Simulation summary

[r²SCAN+D4] P4Se5(102) surface [Pna21, orthorhombic] (remark: perhaps lowered by a distortion): specific surface energy = 0.12 J/m^2
[r²SCAN] Ag3AsSe4 [Pmn21], (010) surface: specific surface energy = 0.14 J/m^2
[r²SCAN] CaRh3B2 [P6/mmm], (10-10) surface: specific surface energy = 1.92 J/m^2
[r²SCAN] MnCoSi2 [P21], (10-1) surface: specific surface energy = 1.87 J/m^2
[r²SCAN+rVV10] Sb8Se3(01-15) surface [R-3m, rhombohedral]: specific surface energy = 0.47 J/m^2
[r²SCAN] CrB4 (chromium tetraboride) [Im-3m, cubic], (411) facet, no spin: specific surface energy = 0.11 J/m^2
[r²SCAN] Cu2SiSeS2 [Imm2], (011) surface (remark: may be polar): specific surface energy = 0.42 J/m^2
[r²SCAN] chalcopyrite MgSiAs2 [I-42d], (103) surface: specific surface energy = 0.86 J/m^2